DFT-PBEsol gives a 4-atom Sb cluster on monolayer MoS2 (unreacted with the surface) (remark: the same calculation in r2SCAN+rVV10 missed its lab check) an energy of the heaped or upright form less the flat-lying form of -1.87 eV. ωB97M-V//ωB97X-D3(BJ) gives the gas-phase dissociation InH(OMe)2⁻ → In(OMe)2⁻ + H (remark: not checked against measurements) a ΔE of dissociation at 0 K of 1.34 eV. CCSD(T)//ωB97X-D3(BJ) predicts that gaseous BaH2 (name: barium dihydride) (remark: not checked against measurements) has a vertical ionisation energy (VIE) of 7.41 eV, an AIE (cation rearranges) of 5.11 eV, an E(neutral) − E(anion) with both at the neutral equilibrium geometry of 0.55 eV, an EA_adiab of 0.63 eV and an E(neutral) − E(anion) at the anion's equilibrium geometry of 0.65 eV. DD-PBE0 on HSE06 geometries gives a Cu-for-Hf substitution in ordered Hf₀.₅Zr₀.₅O₂ (Pc) (polar orthorhombic phase, Hf and Zr in alternate (001) planes, charge +1, spin 2, about C1 symmetry, nucleus: Hf with 7 O at 2.09 to 2.21 Å, 3.82 Å from the atom with the most spin) (remark: this charge is never the stable one; a lower, rearranged state exists) a Voronoi atomic spin population ρ of -0.013 electrons. HSE06 (partly with r2SCAN force constants) + T-matrix and Boltzmann transport predicts that La on Si's site in 4H-SiC (P63mc) (4H polytype, quasi-cubic (k) Si site, charge -1, no free-carrier scattering, 1e20 defects/cm³) (remark: the same calculation in r2SCAN missed its lab check on dopants that give free carriers; from a small supercell, whose images affect the defect strongly) has an average defect scattering rate of 2 THz phonons from mass contrast alone of 1.5 ns⁻¹, an average defect scattering rate of 3 THz phonons from mass contrast alone of 13 ns⁻¹, an average defect scattering rate of 4 THz phonons from mass contrast alone of 120 ns⁻¹, an average defect scattering rate of 6 THz phonons from mass contrast alone of 230 ns⁻¹, an average defect scattering rate of 8 THz phonons from mass contrast alone of 70 ns⁻¹ and an average defect scattering rate of 12 THz phonons from mass contrast alone of 66 ns⁻¹. transition-state theory on r2SCAN+rVV10 predicts that the reaction [C4H12NSi]* + Ru(tmm)(CO)3 → [C4H12NSi]Ru(tmm)(CO)2* + CO (Ru(tmm)(CO)3 = tricarbonyl(trimethylenemethane)ruthenium) at a full inhibitor layer of bis(dimethylamino)dimethylsilane (bound by SiMe2(NMe2)2 + H* → SiC4H12N* + C2H7N; 1.4 per nm²), less one molecule per cell, on Cu native-oxide surrogate, Cu₂O(100) with 5.6 bridging OH per square nanometer (1.43 nm² periodic slab, gas held at 10 Pa) (remark: not checked against measurements; an unconfirmed saddle; with estimated vibrations) has a log10 of the site-normalised net rate (s⁻¹) at 150 °C, parallel reactions not considered of -19.0, a log10 of the site-normalised net rate (s⁻¹) at 250 °C, parallel reactions not considered of -15.5 and a log10 of the site-normalised net rate (s⁻¹) at 350 °C, parallel reactions not considered of -13.1. harmonic transition-state theory on r2SCAN+rVV10//rev-vdW-DF2 predicts that the reaction CO* → C* + O* on Al/Ni-terminated NiAl(110) (remark: the same calculation in rev-vdW-DF2 missed its lab check on barriers) has a log10 kf(200 °C) in s⁻¹ of -4.5, a log10 kf(300 °C) in s⁻¹ of -1.7, a log10 kf(400 °C) in s⁻¹ of 0.3, a base-10 logarithm of the per-site reverse rate constant in s⁻¹ at 300 °C and unit coverages of -3.7 and a log10 of the reactive uptake coefficient per gas-surface collision at T = 300 °C of -5.0. r2SCAN-D4//PBE0-D3(BJ) predicts that the gas-phase reaction CoCp(cod) + H2 → CoH(cod) + CpH (cod: 1,5-cyclooctadiene) (remark: not checked against measurements; the saddle lies below the separated products; the products need a change of spin; oxidative addition wasn't searched) has a HTS − ΣH(separated reactants) at 298 K, one step of 215.1 kJ mol⁻¹.